First-principles data

ordered In$_{0.375}$Ga$_{0.125}$Al$_{0.5}$Sb (Pm), neutral $\mathrm{V_{In}}$ (site 3 of 3), 32-atom cell, from the pure elements by PET-MAD-S 1.6 (machine-learned potential) -> E$_{form}$ 2.62 eV
strontium uranium copper sulfide Sr$_2$UCu$_2$S$_5$ (C2/m), neutral $\mathrm{V_{Sr}}$, 30-atom cell, from the pure elements by SevenNet-l3i5 (machine-learned potential) -> E$_{form}$ 3.43 eV
Ga$_5$AlP$_2$Sb$_4$ (P1), neutral $\mathrm{P_{Sb}}$ (next to 4 Ga), 24-atom cell, from the pure elements by DFT-r2SCAN -> E$_{form}$ -0.33 eV
ordered SnS$_{1.2}$Se$_{0.8}$ (P3m1), neutral $\mathrm{V_{S}}$ (site 2 of 6), 45-atom cell, from the pure elements by PET-MAD-S 1.6+D3(BJ) (machine-learned potential) -> E$_{form}$ 1.73 eV
uranium oxide telluride (UOTe) (P4/nmm), neutral $\mathrm{V_{Te}}$, 24-atom cell, from the pure elements by DFT-r2SCAN (remark: doubtful: it includes the strain energy of another functional's geometry) -> E$_{form}$ 1.05 eV
WNi2 (Immm), neutral Ni vacancy, 27-atom cell, Ni-rich by PET-OMat-S (machine-learned potential) -> E$_{form}$ 2.29 eV
α-lithium magnesium nitride (F-43m), neutral $\mathrm{V_{N}}$, 48-atom cell, from the pure elements by r2SCAN+rVV10 (remark: doubtful: it includes the strain energy of another functional's geometry) -> E$_{form}$ 5.38 eV
CaZn$_{11}$ intermetallic (I4$_1$/amd), neutral $\mathrm{V_{Zn}}$ (site 3 of 3), 24-atom cell, Ca-rich by DFT-PBEsol -> E$_{form}$ 0.67 eV
LaScPd$_6$ intermetallic (P4/mmm), neutral $\mathrm{V_{La}}$, 32-atom cell, from the pure elements by r2SCAN+SOC -> E$_{form}$ 4.78 eV
hafnium tantalum vanadium carbide HfTaVC$_2$ (R3m), neutral $\mathrm{Ta_{Hf}}$, 35-atom cell, from the pure elements by MACE-MPA-0 (machine-learned potential) -> E$_{form}$ -0.39 eV
thorium iron germanide ThFe$_2$Ge$_2$ (I4/mmm), neutral $\mathrm{V_{Th}}$, 25-atom cell, from the pure elements by AM05 (remark: doubtful: it includes the strain energy of another functional's geometry) -> E$_{form}$ 5.13 eV
K2TiWN4 (I-4), neutral Ti-on-K antisite (site 1 of 2), 40-atom cell, from the pure elements by vdW-DF2 (remark: doubtful: it includes the strain energy of another functional's geometry) -> E$_{form}$ 2.73 eV
ordered Sc$_{0.125}$Ga$_{0.125}$Al$_{0.75}$N (Pm), neutral $\mathrm{V_{Al}}$ (site 1 of 6), 32-atom cell, from the pure elements by DFT-r2SCAN (remark: doubtful: the cell, or its vacuum, may be too small for this result) -> E$_{form}$ 8.66 eV
Ga2Al4P3Sb3 (Pm), neutral Cu interstitial, 48-atom cell, from the pure elements by DFT-r2SCAN (remark: doubtful) -> E$_{form}$ 1.66 eV
Mg$_4$Y$_5$Ag intermetallic (P4/mmm), neutral $\mathrm{V_{Mg}}$ (8-fold site), 40-atom cell, from the pure elements by mBEEF (remark: doubtful: it includes the strain energy of another functional's geometry) -> E$_{form}$ 1.76 eV
cadmium mercury selenide Cd$_2$HgSe$_3$ (Cm), neutral $\mathrm{Se_{i}}$, 30-atom cell, from the pure elements by DFT (LDA) (remark: doubtful: it includes the strain energy of another functional's geometry) -> E$_{form}$ 0.98 eV
ZrTiO4 (I41md), neutral O vacancy (next to 2 Ti and 1 Zr), 36-atom cell, from the pure elements by DFT-HSE06 (remark: doubtful: it includes the strain energy of another functional's geometry) -> E$_{form}$ 5.92 eV
Ag12Zn3Ga (P4/mmm), neutral Zn-on-Ag antisite (site 1 of 5), 32-atom cell, from the pure elements by r2SCAN+SOC (remark: doubtful: it includes the strain energy of another functional's geometry) -> E$_{form}$ 0.04 eV
ordered In$_{0.5}$Ga$_{0.5}$As$_{0.75}$Sb$_{0.25}$ (Pmm2), neutral $\mathrm{Sb_{Ga}}$ (next to 2 As and 2 Sb), 32-atom cell, from the pure elements by rVV10 (remark: doubtful: it includes the strain energy of another functional's geometry) -> E$_{form}$ 1.76 eV
titanium(II) telluride (TiTe) (P4/nmm), neutral $\mathrm{Ti_{i}}$, 32-atom cell, Te-rich by r2SCAN+D3(BJ) -> E$_{form}$ 3.58 eV
BaIrZnIn intermetallic (R3m), neutral $\mathrm{Ba_{i}}$, 32-atom cell, from the pure elements by vdW-DF3-opt2 (remark: doubtful: it includes the strain energy of another functional's geometry) -> E$_{form}$ 1.05 eV
Sc$_2$Zn$_2$Sn intermetallic (P4/mbm), neutral $\mathrm{V_{Sc}}$, 30-atom cell, from the pure elements by DFT (LDA) (remark: doubtful: it includes the strain energy of another functional's geometry) -> E$_{form}$ 3.20 eV
YAu8Al4 (C2/m), neutral C interstitial, 26-atom cell, from the pure elements by MS1 (remark: doubtful: it includes the strain energy of another functional's geometry) -> E$_{form}$ 3.22 eV
NiIn2Te4 (I-4), neutral In vacancy (site 2 of 2), 35-atom cell, from the pure elements by DFT-HSE06 (remark: doubtful: it includes the strain energy of another functional's geometry) -> E$_{form}$ 0.65 eV